{"compound": "4H-SiC", "system": "defect pair of S substituting for C and a Si vacancy defect, 4H polytype, charge -1, spin 1/2, on the hexagonal site of C and the quasi-cubic site of Si, about C1 symmetry, nucleus: S with 3 Si at 2.16 to 2.18 Å, part of the defect, 3.02 Å from the atom with the most spin", "method": "DFT-HSE06", "quadrupole coupling constant (QCC) eQV_zz/h for sulfur-33 [MHz]": 12.0, "asymmetry parameter η": 0.15, "spin-up minus spin-down electron count in the atom's Voronoi cell [electrons]": 0.021, "Ns↑ − Ns↓ in the atom's PAW sphere [electrons]": 0.002, "PAW-sphere p spin population of the atom [electrons]": 0.009, "d contribution to the site's PAW-sphere spin magnetisation [electrons]": 0.003}